DFT results

pyrochlore Sm2Zr2O7 was studied in DFT-r2SCAN, where its avg. Bader vol. (Sm) equals 15.3 Å^3, its avg. Bader vol. (Zr) equals 10.1 Å^3 and its avg. Bader vol. (O) equals 14.1 Å^3.
Within DFT-r2SCAN, Mg2ZrNi9 in R-3m is found to have a net spin moment of 0.22 μB/atom.
Within DFT-r2SCAN, ErNi2Al3 in P6/mmm is found to have a width of the photon-energy range with hyperbolic dispersion of 0.00 eV and an average interband contribution to Im(ε) in the 800–2500 nm range of 40.
Within r2SCAN + spin-orbit coupling, Tl2B12H12 in Fm-3 is found to have an energy separation of the spin-split valence bands of 0.00 meV, a spin-splitting parameter α of the valence band of 0.00 eV Å, a CB spin splitting of 0.00 meV and a k-linear conduction-band spin-splitting coefficient of 0.00 eV Å.
V3Fe2Ga2 in R-3m was studied in DFT-r2SCAN, where its ρλ product along the least favorable axis equals 68.1 ×10⁻¹⁶ Ω m².
ordered Ba0.5Sr0.5Fe2O4 in Imm2 was studied in DFT-HSE06, where its computed lowest direct bandgap equals 4.60 eV.
Sr3CrN4 in Pbca was studied in DFT-r2SCAN, where its conduction-band effective mass equals 1.60 m₀.
SbP2O6 in Cmcm was studied in DFT-r2SCAN, where its L* equals 35, its colour parameter a* equals 0.00, its CIELAB b* equals -6 and its C*ab equals 6.
Cs2PtICl3 in Amm2 was studied in DFT-HSE06, where its computed lowest direct bandgap equals 2.94 eV, its computed band gap including spin-orbit coupling equals 2.75 eV and its computed direct band gap with SOC equals 2.75 eV.
Within r2SCAN+rVV10, RbKPaCl6 in P-31c is found to have a modulus of the potassium nuclear quadrupole coupling e²Qq/h of 1.22 MHz, a highest pure quadrupole resonance frequency of potassium of 0.609 MHz, a Vzz(Cl) of 3.18 ×10²¹ V/m², an asymmetry parameter of the electric field gradient at Cl of 0.41, a modulus of the chlorine nuclear quadrupole coupling e²Qq/h of 6.28 MHz and a highest pure quadrupole resonance frequency of chlorine of 3.23 MHz.
Within DFT-r2SCAN, Pr3Sn5 in Cmcm is found to have a nearest-neighbour spacing d(Sn–Sn) of 3.03 Å and a NN Pr–Sn separation of 3.20 Å.
Ag2ZnF6 in P21/c was studied in DFT-r2SCAN, where its hole effective mass along the b axis equals 8.8 m₀ and its mh* (2° from c) equals 34 m₀.